crystal  symmetry  system  method  remark  cell volume per atom [Å3/atom]
ScInGa2O6  P3m1  under biaxial strain of -0.5% in the (0001) plane  PBEsol  -  11.5
Zr3TiO8  P-4m2  P = 10 GPa  rigid-ion Morse (force field)  doubtful  10.4